Calculated properties

Calculations on CoPtF6 [#148] (for T = 300 K) with r2SCAN+U yield a frequency at 50% cumulative lattice thermal conductivity for 100 nm grains of 67 cm^-1 and a frequency at 90% cumulative lattice thermal conductivity for 100 nm grains of 183 cm^-1.